First-principles data

r²SCAN+rVV10 run on amorphous Zr85Ta9Si6 oxide (remark: a learned potential made the glass) finished: mean Born charge (O) = -2.53 e, mean Born charge (Si) = 3.66 e, mean Born charge (Ta) = 6.01 e, mean Born charge (Zr) = 5.22 e
r²SCAN+rVV10 run on amorphous Sn71Zr29 oxide (remark: a learned potential made the glass) finished: mean Born charge (O) = -2.21 e, mean Born charge (Sn) = 4.18 e, mean Born charge (Zr) = 5.03 e
r²SCAN+rVV10 run on glassy Sn0.45In0.32Ga0.23O1.725 (remark: a learned potential made the glass) finished: mean Born charge (Ga) = 3.02 e, mean Born charge (In) = 3.32 e, mean Born charge (O) = -2.08 e, mean Born charge (Sn) = 4.07 e
r²SCAN+rVV10 run on amorphous Zn68W20Ge12 oxide (remark: a learned potential made the glass) finished: mean Born charge (Ge) = 3.34 e, mean Born charge (O) = -1.95 e, mean Born charge (W) = 5.27 e, mean Born charge (Zn) = 2.26 e
r²SCAN+rVV10 run on amorphous Zn50Ge30In20 oxide (remark: a learned potential made the glass) finished: mean Born charge (Ge) = 3.28 e, mean Born charge (In) = 3.21 e, mean Born charge (O) = -1.93 e, mean Born charge (Zn) = 2.13 e
r²SCAN+rVV10 run on glassy (SiO2)0.64(Li2O)0.36 (remark: a learned potential made the glass) finished: mean Born charge (Li) = 1.04 e, mean Born charge (O) = -1.64 e, mean Born charge (Si) = 3.03 e
r²SCAN+rVV10 run on glassy Al0.54Y0.32Sr0.14OxNy (N/(N+O) = 0.12) (remark: a learned potential made the glass) finished: mean Born charge (Al) = 2.56 e, mean Born charge (N) = -2.38 e, mean Born charge (O) = -2.11 e, mean Born charge (Sr) = 2.50 e, mean Born charge (Y) = 3.58 e
r²SCAN+rVV10 run on glassy (In2O3)0.805(SnO2)0.165(ZnO)0.031 (remark: a learned potential made the glass) finished: mean Born charge (In) = 3.27 e, mean Born charge (O) = -2.16 e, mean Born charge (Sn) = 4.01 e, mean Born charge (Zn) = 2.24 e
r²SCAN+rVV10 run on glassy Si0.5Ta0.5O2.25 (remark: a learned potential made the glass) finished: mean Born charge (O) = -2.06 e, mean Born charge (Si) = 3.74 e, mean Born charge (Ta) = 5.52 e
r²SCAN+rVV10 run on amorphous Si33Al28Mg23B16 oxynitride with 47% N (remark: a learned potential made the glass) finished: mean Born charge (Al) = 2.71 e, mean Born charge (B) = 2.03 e, mean Born charge (Mg) = 2.06 e, mean Born charge (N) = -2.22 e, mean Born charge (O) = -1.92 e, mean Born charge (Si) = 3.12 e
r²SCAN+rVV10 run on glassy Si0.64Al0.25P0.11O1.93 (remark: a learned potential made the glass) finished: mean Born charge (Al) = 2.71 e, mean Born charge (O) = -1.61 e, mean Born charge (P) = 3.50 e, mean Born charge (Si) = 3.21 e
r²SCAN+rVV10 run on glassy Si–H (76 at.% Si and 24 at.% H, density 2.041 g/cm³) (remark: a learned potential made the glass) finished: mean Born charge (H) = -0.61 e, mean Born charge (Si) = 0.19 e